DFT results

compound & space group & theory & remark & result \\
\hline
ScCo2Sn & Fm-3m & MACE-MPA-0 (machine-learned potential) & without LO-TO splitting & highest Γ-point phonon frequency 238 1/cm \\
SrSnSO6 & P312 & RPA@r2SCAN & - & ΔHf -1.78 eV/atom \\